* Fr2SnI4 (100) [#139], 12.3 Å film: HSE12s electron affinity 3.21 eV
* Cu2V2O7 [Fdd2], (010) surface, 10.2 Å film: HISS (remark: not the ground state) electron affinity 4.95 eV
* InGa3AlSb5 (010) [#8], 6.6 Å film: GAM electron affinity 4.29 eV
* MgCdS2 (010) [#8], 8.1 Å film: TASK electron affinity 2.52 eV
* Ba2In2O5 (001) [#12], 11.9 Å film: PBEsol electron affinity 3.72 eV
* LaSO (110) [#64], 10.7 Å film: LDA electron affinity 2.16 eV
* Mo2SSe2Te [Cm], sheet, 1 layer: rVV10 (remark: doubtful) electron affinity 3.79 eV
* SrO4Cl2 [#68], sheet, 1 layer: r2SCAN+rVV10 electron affinity 1.40 eV